First-principles data

Q: What does r²SCAN give for Ti₂AlSi₃ (Amm2, #38)?
A: The mean Bader basin volume V_Bader of Ti is 10.2 Å³, the mean Bader basin volume V_Bader of Al is 9.3 Å³ and the mean Bader basin volume V_Bader of Si is 19.1 Å³.

Q: What does r²SCAN give for Rb3TlF6 (I4/mmm)?
A: The mean Bader basin volume V_Bader of Rb is 29.6 Å³, the mean Bader basin volume V_Bader of Tl is 15.2 Å³ and the mean Bader basin volume V_Bader of F is 18.6 Å³.